Computed values

Pt6NiPdSi8 (space group Pm) by r2SCAN meta-GGA (remark: doubtful: it includes the strain energy of another functional's geometry) -> mixing enthalpy with respect to Pmc21 Pt$_3$NiSi$_4$ and Pmc21 Pt$_3$PdSi$_4$ 1.691 meV/atom